Calculated properties

| Compound | Symmetry | System | Functional | Ionisation energy [eV] |
|---|---|---|---|---|
| TlYSSe (11-20) surface | #186 | thickness t = 10.1 Å | HISS | 4.77 |